{"formula": "encounter complex of Ni(PF3)3 and SiH2Cl2 en route to the oxidative-addition product NiH(SiHCl2)(PF3)3 in the gas phase", "case": "singlet", "xc": "ωB97X-V", "silicon–hydrogen distance for the bond that the reaction cleaves [angstrom]": 1.47, "Mayer bond order of the Si–H bond broken in the reaction": 0.94, "Ni-Si bond distance (bond that forms during the reaction) [angstrom]": 3.34, "Ni-Si Mayer bond order (bond formed by the reaction)": 0.07, "Ni-H bond distance (bond that forms during the reaction) [angstrom]": 3.49, "Ni-H Mayer bond order (bond formed by the reaction)": 0.00}
{"formula": "polar orthorhombic ZrO2 (space group 29) with a cation-site Ti fraction of 6.25%", "case": "stress-free, one quasi-random Zr30Ti2O64 cell, uniform polarization reversal with the polar and spacer layers swapping roles", "xc": "DFT (r2SCAN)", "remark": "not checked against measurements", "energy of the switched state relative to the initial state, with the dopant sites unchanged [meV per formula unit]": 0.0, "Ps = ΔP/2 along the c axis [μC/cm²]": 48.9}
{"formula": "single Cu adatom at a B-type step on Cu(111) with 50% Al in the edge row, at every other site", "xc": "RPBE", "remark": "the same calculation in r2SCAN+rVV10 missed its lab check on metal adatoms; the added element's arrangement is assumed", "E_ads(step foot) relative to the gas-phase atom (negative = exothermic) [eV]": -2.875}
{"formula": "low-density amorphous structure of InGaZnO4 at 5.53 grams per cubic centimetre", "case": "In atom (with a share of the trapped electrons; neighbours O at 2.08, 2.09 and 2.18 Å; nearest metal Ga at 2.60 Å; 2.91 Å from the defect) at interstitial H (charge -1; as a hydroxyl; nearest metals Zn at 2.3 Å, In at 2.6 Å, Zn at 2.9 Å, In at 2.9 Å and Ga at 2.9 Å)", "xc": "DFT (r2SCAN)", "remark": "not checked against measurements; a learned potential made the glass; metals trap two of the electrons, and in HSE06 such forms are almost never as stable as charge +1; without the cell's charged background, about 0.2 eV higher per unit of positive charge; with the core hole its sign may differ", "initial-state chemical shift of the In 1s binding energy from its mean in the defect-free film [eV]": 0.14, "ΔEB(In 1s, initial state) with respect to the same site in the defect-free cell [eV]": 0.01}
{"formula": "a-InGaZnO (In:Ga:Zn = 1:3:2)", "case": "Ga atom (bonded to 5 O; 2.86 Å from the defect) at interstitial H (charge -1; as H on metal; nearest metals Zn at 1.6 Å, Ga at 2.2 Å, Zn at 2.7 Å, Ga at 2.9 Å and In at 3.0 Å)", "xc": "DFT (r2SCAN)", "remark": "not checked against measurements; a learned potential made the glass; usually not the lowest form at this charge; without the cell's charged background, about 0.2 eV higher per unit of positive charge; with the core hole its sign may differ", "initial-state chemical shift of the Ga 1s binding energy from its mean in the defect-free film [eV]": -0.46, "ΔEB(Ga 1s, initial state) with respect to the same site in the defect-free cell [eV]": 0.12}
{"formula": "Zn atom inserted into amorphous Si3N4", "case": "mean over cells' lowest sites", "xc": "HSE06 on r2SCAN geometries", "remark": "not checked against measurements; a learned potential made the glass; the guest binds to a flaw of the glass in some cells; a charge between them is left out, as it didn't stay on the guest", "(2+/0) level relative to the valence band maximum [eV]": 1.95}
{"formula": "cubic Ta", "sg": "Im-3m, #229", "case": "freestanding nanowire (growth direction [111], diameter 0.49 nm), 3 atoms per repeat, 300 K, current along the wire", "xc": "PBEsol + non-self-consistent spin-orbit coupling on rescaled r2SCAN geometries", "remark": "not checked against measurements; functionals differ widely on its moments; run without spin, though it may be magnetic", "ballistic conductance at E − EF = -0.2 eV [G₀]": 3.89, "ballistic conductance at E − EF = -0.1 eV [G₀]": 3.20, "ballistic conductance at E − EF = +0.1 eV [G₀]": 3.49, "ballistic conductance at E − EF = +0.2 eV [G₀]": 4.30}
{"formula": "Si–Si oxidation by HO2⁻(aq) in silicon modeled as the SiF3-SiH3 cluster", "case": "3 further explicit waters, etchant at 1 mol/L, multistep oxidation", "xc": "ωB97M-V/SMD//B3LYP-D4", "remark": "this method missed its lab check; in ωB97M-V/SMD it lies below a neighboring minimum, so is no barrier from that side", "ΔG‡ of TS2 (2 H transfers) measured from the separated reactants at 25 °C [kJ/mol]": 7.9, "Gibbs free energy of the fourth transition state (Si-O bond cleavage) relative to the separated reactants at 25 °C [kJ/mol]": -37.9}
{"formula": "gas-phase reaction Ba(OtBu)2 → Ba(OH)(OtBu) + Me2C=CH2", "xc": "transition-state theory on r2SCAN-D4//PBE0-D3(BJ)", "remark": "not checked against measurements", "log10(k∞/s⁻¹) at 200 °C": -14.8, "log10(k∞/s⁻¹) at 300 °C": -9.9, "log10(k∞/s⁻¹) at 400 °C": -6.5}
{"formula": "the reaction MoO(NH3)Cl2* → MoOCl2* + NH3* on Mo/N-terminated β-Mo2N(001)", "xc": "harmonic transition-state theory on r2SCAN+rVV10//rev-vdW-DF2", "remark": "the same calculation in rev-vdW-DF2 missed its lab check on barriers", "200 °C forward rate constant, log10(k/s⁻¹)": 5.8, "300 °C forward rate constant, log10(k/s⁻¹)": 6.9, "400 °C forward rate constant, log10(k/s⁻¹)": 7.6}
{"formula": "amorphous In-Ga-Zn oxide (In:Ga:Zn = 2:2:1)", "case": "O atom (bonded to 1 In and 2 Ga at 1.85 to 2.09 Å), defect-free, quenched sample 6", "xc": "DFT (r2SCAN)", "remark": "such values missed their lab check; a learned potential made the glass", "oxygen-17 quadrupolar coupling C_Q [MHz]": 5.20, "quadrupolar asymmetry": 0.56}
{"formula": "a-InGaZnO (In:Ga:Zn = 3:1:2)", "case": "Ga atom (bonded to 4 O; 2.90 Å from the defect) at an O vacancy holding one H (charge -1; as H on metal; the missing O was bonded to 2 In and 1 Ga; nearest metals Ga at 1.8 Å, In at 2.2 Å, In at 2.4 Å, Ga at 3.4 Å and Zn at 3.5 Å)", "xc": "DFT (r2SCAN)", "remark": "such values missed their lab check; a learned potential made the glass; it may ionize in a larger cell; metals trap two of the electrons, and in HSE06 such forms are almost never as stable as charge +1", "gallium-71 quadrupolar coupling C_Q [MHz]": -15.8, "quadrupolar asymmetry": 0.38}
{"formula": "monoclinic BaBi2Pd2", "sg": "P2_1/m, #11", "case": "r2SCAN structure, axes b < a < c", "xc": "PBEsol + Boltzmann transport with a constant mean free path", "remark": "the same calculation in r2SCAN missed its lab check; without dispersion, so weakly bound layers or chains may lie too far apart; so anisotropic that a polycrystal's value can lie far from the mean", "apparent carrier concentration from the magnitude of the mean Hall coefficient at 295 K [×10²² cm⁻³]": 3.52, "Hall mobility per nm of mean free path at 295 K [cm² V⁻¹ s⁻¹]": 0.959}
{"formula": "low quartz (O2Si)", "case": "point defect Ir_i, charge +1, spin 1, about C2 symmetry, nucleus: O with 2 Si at 1.61 to 1.62 Å, 3.59 Å from the atom with the most spin, mean of 2 alike", "xc": "PBEsol on HSE06 geometries", "¹⁷O hyperfine coupling (Axx + Ayy + Azz)/3 [MHz]": -0.93, "anisotropic part b of the ¹⁷O hyperfine interaction (A∥ = a_iso + 2b) [MHz]": -0.31, "eQV_zz/h at the ¹⁷O nucleus [MHz]": -5.07, "integrated spin magnetization in the atom's Voronoi volume [electrons]": 0.004}
{"formula": "layered hexagonal (held flat) Al0.67Sc0.33N with In on 12.5% of the cation sites", "case": "stress-free, one quasi-random Al26Sc16In6N48 cell", "xc": "DFT (LDA)", "remark": "not checked against measurements", "total energy relative to the wurtzite structure [meV per formula unit]": 70.5}
{"formula": "supported Ti_4 cluster on bare WC(0001), W-terminated", "case": "lowest form found, unreacted with the surface", "xc": "RPBE", "remark": "the same calculation in r2SCAN+rVV10 missed its lab check", "energy gain per atom on clustering of isolated adatoms (positive if clustering is favourable) [eV]": 0.34, "detachment energy of one atom to an isolated adatom [eV]": 0.40, "excess energy per atom relative to the bulk metal [eV]": 0.20, "per-atom atomisation energy of the adsorbed cluster into gas-phase atoms, leaving the clean slab [eV]": 4.61, "E_2 + E_2 − EN (adsorbed clusters, N the total number of atoms) [eV]": 1.00}
{"formula": "SiF4 adsorbed on bare Si(100), with buckled dimers (p(2×2))", "case": "coverage 0.85 per nm², intact", "xc": "RPBE-D3//r2SCAN+rVV10", "remark": "the same calculation in r2SCAN+rVV10 missed its lab check; at best metastable, as a reacted form is lower in r2SCAN+rVV10", "adsorption energy, defined as E(adsorbate/surface) − E(surface) − E(free adsorbate) [eV]": -0.25}
{"formula": "orthorhombic Al3Ni5", "sg": "Cmmm, #65", "case": "stoichiometric crystal, with the a axis shorter than b", "xc": "r2SCAN + transition-state theory with r2SCAN vibrations", "remark": "this method missed its lab check on diffusion in compounds; a lower path may exist", "diffusion activation energy Q of Al in the c direction at 300 °C (net atomic transport, not tracer) [eV]": 2.97, "log10 D_Al (cm²/s) at 100 °C, ∥ c, net transport, not tracer": -41.1, "log10 D_Al (cm²/s) at 300 °C, ∥ c, net transport, not tracer": -27.1, "log10 D_Al (cm²/s) at 400 °C, ∥ c, net transport, not tracer": -23.2, "D0 of Al for net transport (not tracer), ∥ c [cm²/s]": 0.1, "activation volume for net-transport (non-tracer) diffusion of Al along the c axis [atomic volumes]": 0.70}
{"formula": "a-InGaZnO (In:Ga:Zn = 2:3:1)", "case": "In atom (neighbours O at 2.17, 2.18, 2.19, 2.21 and 2.36 Å; H at 1.98 Å; nearest metal In at 2.98 Å; 1.98 Å from the defect) at an O vacancy holding one H (charge 0; as H on metal; the missing O was bonded to 1 In and 2 Ga; nearest metals Ga at 1.8 Å, Ga at 1.9 Å, In at 2.2 Å, Ga at 3.5 Å and Ga at 3.8 Å)", "xc": "HSE06 on r2SCAN geometries", "remark": "a learned potential made the glass; this form is never the stable one in HSE06", "Ns↑ − Ns↓ in the atom's PAW sphere [electrons]": 0.008, "p-electron spin moment of the atom within its PAW sphere [electrons]": 0.008, "d contribution to the atomic spin moment inside the PAW sphere [electrons]": 0.002}
{"formula": "gas-phase reaction [ZnMe(OH)]2 → 2 ZnMe(OH)", "xc": "ωB97M(2)//PBE0-D3(BJ)", "remark": "not checked against measurements", "dissociation enthalpy at 298 K [kJ/mol]": 140.2}
{"formula": "reaction AlCpCl2* → AlCpCl* + Cl* on Al-terminated θ-CuAl2(001)", "xc": "RPBE//rev-vdW-DF2", "remark": "the saddle has no imaginary mode on a rigid slab", "activation energy from the adsorbed reactant [eV]": 0.83, "transition-state energy relative to the gas-phase reactant [eV]": 0.05}
{"formula": "intermediate in the aqueous cleavage of the Si-O bond of Si(CH3)(OH)2-OSiH3 (a cluster model of a low-k organosilicate) by F⁻ with NH4⁺", "case": "3 further explicit waters, etchant at 1 mol/L, its parts already together, associative path; at this point: adduct", "xc": "ωB97M-V/SMD//B3LYP-D4", "Si-O WBO (bond to leaving group)": 0.51, "intrinsic atomic orbital (IAO) charge on the Si center [e]": 1.80, "IAO-derived partial atomic charge on the O being displaced [e]": -1.02, "Wiberg bond index (WBI) for the new Si-F bond": 0.41}
{"formula": "w-ZnO with a 180° domain wall on (21-30)", "case": "an IDB* with a kink every 2½ cells, whose step moves those kinks, at -4% biaxial strain across the polar axis", "xc": "LDA on r2SCAN+rVV10 geometries", "remark": "not checked against measurements", "γDW [mJ/m²]": 273.4, "areal energy barrier for rigid domain-wall motion by one step [mJ/m²]": 163.0}
{"formula": "P_Se in free-standing monolayer Janus 2H-MoSSe", "xc": "hybrid DFT (HSE06)", "remark": "such values missed their lab check", "(0/−) level relative to the valence band maximum [eV]": 0.64, "(0/−) level's depth below the conduction band minimum [eV]": 1.46, "ε(0/-1) vs. vacuum [eV]": -5.43}
{"formula": "amorphous In-Ga-O with In:Ga = 2:1", "case": "O atom (bonded to 2 In and 1 Ga at 1.93 to 2.13 Å), defect-free, quenched sample 1", "xc": "DFT (r2SCAN)", "remark": "such values missed their lab check; a learned potential made the glass", "oxygen-17 quadrupolar coupling C_Q [MHz]": 5.43, "quadrupolar asymmetry": 0.33}
{"formula": "free pair of neutral sulfur and tungsten atoms", "case": "lowest electronic state found, spin-unrestricted", "xc": "scalar-relativistic Hartree-Fock", "remark": "unlike r2SCAN's", "twice the total spin projection (2S_z) at 1.3 Å": 2, "twice the total spin projection (2S_z) at 1.4 Å": 2, "twice the total spin projection (2S_z) at 1.5 Å": 2, "twice the total spin projection (2S_z) at 1.6 Å": 2, "twice the total spin projection (2S_z) at 1.8 Å": 4}
{"formula": "polar orthorhombic ZrO2 (space group 29) with a cation-site Sn fraction of 3.12%", "case": "stress-free, one quasi-random Zr31SnO64 cell, single domain, axis 1 the long one and 3 along the polarization as counted from fluorite", "xc": "DFT (r2SCAN)", "remark": "not checked against measurements", "elastic constant C44 [GPa]": 86, "elastic constant C55 [GPa]": 79, "elastic constant C66 [GPa]": 119}
{"formula": "Al(NMe2)3 adsorbed on bare anatase TiO2(101)", "case": "coverage 0.86 per nm², reacted: split into AlC4H12N2 (on O and Ti) and C2H6N (on Ti), 1 Al-N bond opened", "xc": "RPBE-D3//r2SCAN+rVV10", "remark": "not checked against measurements; counts from the monomer, though the vapour can be largely dimers; other products may be lower", "reactive adsorption energy relative to the gas-phase molecule (negative = exothermic) [eV]": -3.03}
{"formula": "a free-standing (100) film of 4 cation layers cut from polar orthorhombic (Pca21) ZrO2", "case": "polar axis c, with 2 H2O taken up on each face per 26 Å² cell", "xc": "HSE06 on r2SCAN+rVV10 geometries", "remark": "not checked against measurements; sensitive to the arrangement of H; the k-mesh can miss a band edge", "ionisation energy (mean of both faces) [eV]": 7.20, "electron affinity χ (two-surface average) [eV]": 1.42, "calculated band-gap energy (counting any surface states) [eV]": 5.78}
{"formula": "H interstitial in amorphous Ga-Zn-O (Ga:Zn = 2:1)", "case": "168-atom sample no. 5", "xc": "hybrid DFT (HSE06)", "remark": "a learned potential made the glass; not checked against measurements; the RPA puts such levels lower in energy", "energy below the CB edge at which the formation energies of the most stable +1 site and the most stable -1 site cross (hydride only for charge -1) [eV]": 0.27, "depth of the thermodynamic transition level ε(+1/-1) below the CBM, using the most stable site for each charge [eV]": 0.27}
{"formula": "N_O in amorphous In-Ga-Zn-O (In:Ga:Zn = 4:2:3)", "case": "at an O site originally bonded to Zn at 2.08 Å, In at 2.11 Å, In at 2.18 Å, In at 2.21 Å", "xc": "DFT (r2SCAN)", "remark": "a learned potential made the glass; not checked against measurements, and a related check on crystals missed; a single hole may be bound too weakly; one site in one model", "(+/0) level's depth below the conduction band minimum [eV]": 0.84, "(0/−) level's depth below the conduction band minimum [eV]": 0.32, "(+/0) level relative to the valence band maximum [eV]": 0.19, "(0/−) level relative to the valence band maximum [eV]": 0.71}
{"formula": "Pca21-phase ZrO2 doped with 12.5% La and 6.25% Ge (cation-site basis) and containing 3.12% compensating O vacancies (O-site basis)", "case": "stress-free, one quasi-random Zr26La4Ge2O62 cell, uniform polarization reversal through the tetragonal structure", "xc": "r2SCAN+rVV10", "remark": "not checked against measurements; the polar phase is strongly distorted; a more distorted form of the stress-free polar phase is lower; the tetragonal structure is distorted; the reversed state isn't stable", "energy barrier to the tetragonal phase [meV per formula unit]": 9.9}